Simulation summary

r2SCAN+U, at the ground state's structure gives Lu2SCl4 in C2/c, monoclinic a Ce(III) 5d level depth below E_C (est.) of 0.79 eV.